{"formula": "Ba4Ta2O9", "sg": "P-6, No. 174", "xc": "DFT-r2SCAN", "mass density [g/cm^3]": 6.54, "energy above the lowest-energy combination of other phases [meV per atom]": 25, "energy of cohesion [eV per atom]": 6.49}
{"formula": "Pa2NiIn4Te2", "sg": "I4/mmm", "xc": "DFT-r2SCAN", "mass density [g/cm^3]": 8.99, "energy above the lowest-energy combination of other phases [meV per atom]": 17, "energy of cohesion [eV per atom]": 4.02, "D(E_F) [per eV per atom]": 0.60}
{"formula": "KLa5In2N2", "sg": "Pmma, No. 51", "xc": "DFT-PBE", "mass density [g/cm^3]": 5.84, "energy above the lowest-energy combination of other phases [meV per atom]": 97, "energy of cohesion [eV per atom]": 4.43, "D(E_F) [per eV per atom]": 0.59}
{"formula": "Na3B7O12", "sg": "I-43d", "xc": "DFT-r2SCAN", "mass density [g/cm^3]": 2.28, "energy of cohesion [eV per atom]": 6.14, "measured": "(Na2O)0.30(B2O3)0.70 (alloy, amorphous): density = 2.34 g/cm³ (annealed glass, batch composition, Archimedes in kerosene)"}
{"formula": "CaPdBi", "sg": "F-43m, No. 216", "xc": "r²SCAN+rVV10", "mass density [g/cm^3]": 7.80, "energy of cohesion [eV per atom]": 3.84, "D(E_F) [per eV per atom]": 0.715}
{"formula": "NaF", "sg": "P63/mmc, No. 194", "xc": "DFT-r2SCAN", "mass density [g/cm^3]": 2.86, "energy above the lowest-energy combination of other phases [meV per atom]": 46, "energy of cohesion [eV per atom]": 3.88, "measured": "NaF (Fm-3m): density = 2.796 g/cm³ (single crystal, 300 K), cohesive energy = 182 kcal/mol (six-coordinate structure)"}
{"formula": "Ra2BaTiO5", "sg": "Fmmm, No. 69", "xc": "DFT-r2SCAN", "mass density [g/cm^3]": 7.11, "energy above the lowest-energy combination of other phases [meV per atom]": -5, "energy of cohesion [eV per atom]": 5.75}
{"formula": "Ba5Nb2O10", "sg": "C2221", "xc": "DFT-r2SCAN", "mass density [g/cm^3]": 5.86, "energy of cohesion [eV per atom]": 6.12}